According to HSE06, the (11-20) face of Sr2RhZn in R3m, #160 (4.3 Å film) has a calculated band gap of 0.0 eV.
According to LDA, the (1 1 0) face of Cs2RbScF6 in Fm-3m, #225 (6.6 Å film) (remark: doubtful: it includes the strain energy of another functional's geometry) has a surface energy of 0.3 J/m2.
At the mBEEF level, Cl substituting for Se (next to 3 Zr) in ZrPtSe2Te2 in P3m1 (1 in 8) (remark: doubtful: it includes the strain energy of another functional's geometry) shows a substitution energy of -0.6 eV.
According to r²SCAN, the (1 0 0) face of NbWMo2 in Immm, #71 (6.3 Å film) has a density of states within about 0.2 eV of the Fermi level of 0.917 states/eV per atom.
According to SevenNet-l3i5 (machine-learned potential), PtSi4P4 in P1, #1 has an energy of formation of -0.4 eV/atom.
According to LDA, sulfur replacing selenium (S_Se) (site 2 of 2) in La8GeSe7 in I4/mmm, #139 (1 in 14) has a density of states within about 0.4 eV of the Fermi level of 0.474 states/eV per atom.
According to r²SCAN, the (0 0 1) face of Hf2TaNbGe2 in Immm, #71 (22.0 Å film) has a surface energy of 1.9 J/m2.
At the HSE06 level, ordered Rb2Al0.5In2.5 in I4mm, #107 (remark: doubtful: the cell and its end members may not have kept one structure) shows an energy of mixing from Rb2In3 and Rb2Al3 in the I4/mmm structure of 29.44 meV/atom.
According to MVS, the (110) surface of CaAlSi in I41md (13.4 Å film) has a work function of 3.7 eV.
According to r²SCAN, the (11-20) surface of Mg4Ir2GeSi in P-6m2 (10.5 Å film) has a work function of 4.3 eV.
According to PBEsol, the (100) surface of Cd2Hg2ZnTe5 in I-4m2 (6.8 Å film) has a surface energy of 0.3 J/m2.
At the r²SCAN level, indium replacing palladium (In_Pd) (site 4 of 5) in ScZr3Pd12 in P4/mmm, #123 (1 in 24) shows a substitution energy of 1.7 eV.